First-principles data

According to r2SCAN meta-GGA, the (001) surface of TiNiPd2 in Cmcm (no spin) has a surface energy of 1.88 J/m2. At the r2SCAN meta-GGA level, the (210) facet of Pt$_{2}$TiO$_{6}$ in No. 34 shows a surface energy of 1.50 J/m2. At the r2SCAN meta-GGA level, the (101) facet of ScTiB$_{4}$ in No. 47 shows a surface energy of 3.10 J/m2. At the r2SCAN meta-GGA level, the (110) surface of TmPd2Sn in Fm-3m shows a surface energy of 1.14 J/m2. At the r2SCAN meta-GGA level, the (112) facet of SrCuSF in No. 129 shows a surface energy of 0.68 J/m2. At the r2SCAN+U level, the (110) facet of MnGeO$_{4}$ in No. 65 shows a surface energy of 1.33 J/m2. According to r2SCAN meta-GGA, the (100) facet of NaBaAgSiTe$_{4}$ in No. 82 has a surface energy of 0.25 J/m2. At the r2SCAN meta-GGA level, the (10-12) surface of Y3CuSnS7 in P63 (remark: may be polar) shows a surface energy of 0.72 J/m2.